1. gas-phase reaction SnMe3(NHiPr) → SnHMe3 + HN=CMe2: transition-state theory on r2SCAN-D4//PBE0-D3(BJ) (remark: not checked against measurements) log10 of the first-order rate coefficient at the high-pressure limit, in s⁻¹, at 200 °C -10.9, log10 of the first-order rate coefficient at the high-pressure limit, in s⁻¹, at 300 °C -6.6, log10 of the first-order rate coefficient at the high-pressure limit, in s⁻¹, at 400 °C -3.6
2. gaseous PdBr⁺, triplet, cation of: palladium monobromide: ωB97X-D3(BJ) Pd–Br separation 2.350 angstrom
3. HBr-covered MgO(100) (11.4 HBr/nm², initially bare), 1.41 nm² slab cell: r2SCAN+rVV10 (remark: a rebuilt layer, which a real surface needn't reach; from a provisional projection) ⟨ICOHP⟩ of Br–Mg bonds, added Br bound to 2 Mg -1.31 eV, ⟨ICOBI⟩(Br–Mg), added Br, CN_Mg = 2 0.19
4. B2 RuAl [Pm-3m], Pt on Ru's site: r2SCAN (remark: not checked against measurements) triply degenerate eigenvalue of the elastic dipole tensor (> 0 for dilatation of the crystal) 1.3 eV
5. Al(C$_2$H$_5$)$_3$Br(ads) → Al(C$_2$H$_5$)$_2$Br(ads) + C$_2$H$_5$(ads) on Al$_3$Ta(110) with Al termination: RPBE//rev-vdW-DF2 (remark: only an estimate, as no saddle converged) activation energy from the adsorbed reactant 0.44 eV
6. In-Ga-Zn oxide (amorphous, 2:1:1 metal atomic ratio), Zn atom (bonded to 4 O at 1.91 to 2.02 Å), quenched structure 2, no defects: HSE06 on r2SCAN geometries (remark: such values missed their lab check; a learned potential made the glass) zinc-67 quadrupolar coupling C_Q -19.8 MHz
7. N at the Σ11 (332)[1-10] symmetric tilt grain boundary in bcc Mo, solute coverage of one atom per 0.93 nm²: RPBE (remark: only its sign in r2SCAN was checked against measurements) Δ(2γ_int) per solute atom in the Rice-Wang model, solute at its most stable site on either fracture surface (negative = embrittling) -0.30 eV
8. zincblende InP [F-43m, no. 216], In-site Zr, defects of charge +1, ignoring scattering from mobile carriers: PBEsol (partly with r2SCAN force constants) + T-matrix and Boltzmann transport (remark: the same calculation in r2SCAN missed its lab check on dopants that give free carriers; the defect's scattering is probably a little low) critical defect concentration for a 10% drop in κ$_L$ at 300 K 4.5e+18 per cm³, critical defect concentration for a 50% drop in κ$_L$ at 300 K 7e+19 per cm³
9. two-step (AB) thermal ALD of Rh on single-crystal Rh(111), A = RhCl3, B = HCHO, doses: 10 Pa for 2 s then 100 Pa for 10 s, with 5 s purges: a mean-field microkinetic model on r2SCAN+rVV10//rev-vdW-DF2 (worse than guessing on published processes) (remark: this model missed its lab check; the slab's lower magnetic state isn't used; unlimited, CVD-like growth from an endless supply of gas) net Rh GPC at 400 °C 6.4 atoms/nm²
10. rearranged, initially bare monoclinic HfO$_2$(001) surface at an adsorbed HF coverage of 5.7 nm⁻², 1.05 nm² slab cell: r2SCAN+rVV10 (remark: a rebuilt layer, which a real surface needn't reach) mean net atomic charge (Bader) of added H with 1 O neighbors 0.63 e, mean H-O bond length for added hydrogen bonded to 1 O 0.971 angstrom
11. aqueous cleavage of the Si-O bond of Si(OH)3-OCH3 (a cluster model of deposited SiO2) by OH⁻, 3 added explicit waters, c(etchant) = 1 mol/L, along the associative path: LC-ωPBE-D3(BJ)/SMD//B3LYP-D4 (remark: this method missed its lab check) ΔG‡(25 °C, largest rise from reactants or any earlier minimum) 49.2 kJ mol⁻¹, log10(k$_{Eyring}$/s⁻¹) per bond at 25 °C with 1 mol/L etchant 4.2
12. a 4-layer stack of WS2 in AbA BcB CbC BaB stacking, sites lettered from the bottom, anions in capitals: LDA (remark: not checked against measurements) atom-averaged electrostatic potential of layer 2 minus that of layer 1 (counting from the bottom) -66.7 mV, atom-averaged electrostatic potential of layer 3 minus that of layer 2 (counting from the bottom) -0.9 mV, atom-averaged electrostatic potential of layer 4 minus that of layer 3 (counting from the bottom) -90.2 mV